DFT (r2SCAN) predicts that Pt3Ge in I4/mcm (r2SCAN structure) (remark: the lattice has imaginary phonons at 295 K in one or more functionals) has a Fermi velocity averaged over the Fermi surface of 3.83 ×10⁵ m/s.
DFT (r2SCAN) gives LiPtIn2 in Fm-3m, #225 (DFT-r2SCAN optimised crystal structure) a Fermi velocity averaged over the Fermi surface of 12.7 ×10⁵ m/s.
r²SCAN with spin–orbit coupling gives Sc4Ir7Si6 in Im-3m, #229 (DFT-r2SCAN optimised crystal structure) a Fermi velocity averaged over the Fermi surface of 3.19 ×10⁵ m/s.
hybrid DFT (HSE06) gives tetragonal yttrium dicarbide in I4/mmm, #139 (DFT-r2SCAN optimised crystal structure) a Fermi velocity averaged over the Fermi surface of 11.7 ×10⁵ m/s.
DFT (r2SCAN) gives tantalum triselenide in P21/m, #11 (crystal structure from r2SCAN, cell edges b, a, c in order of increasing length) (remark: without dispersion, so weakly bound layers or chains may lie too far apart) a Fermi velocity averaged over the Fermi surface of 2.57 ×10⁵ m/s.
hybrid DFT (HSE06) gives gamma-magnesium silver antimonide (DFT-r2SCAN optimised crystal structure) (remark: without dispersion, so weakly bound layers or chains may lie too far apart) a Fermi velocity averaged over the Fermi surface of 7.15 ×10⁵ m/s.
LAK predicts that MgCd in Pmma (r2SCAN structure, axes b < a < c) has a Fermi velocity averaged over the Fermi surface of 12.3 ×10⁵ m/s.
DFT-PBEsol predicts that aluminium in Fm-3m, #225 (DFT-r2SCAN optimised crystal structure) has a Fermi velocity averaged over the Fermi surface of 15.9 ×10⁵ m/s.
LAK predicts that V3Zn2N in P4132, #213 (DFT-r2SCAN optimised crystal structure) has a Fermi velocity averaged over the Fermi surface of 1.95 ×10⁵ m/s.
DFT-PBEsol gives Hf6CoBi2 in P-62m (r2SCAN structure) a Fermi velocity averaged over the Fermi surface of 3.72 ×10⁵ m/s.
DFT (r2SCAN) predicts that TiIrSi in Pnma (r2SCAN structure, axes b < a < c) has a Fermi velocity averaged over the Fermi surface of 2.25 ×10⁵ m/s.
hybrid DFT (HSE06) predicts that PdSbSe in P213 (r2SCAN structure) has a Fermi velocity averaged over the Fermi surface of 5.11 ×10⁵ m/s.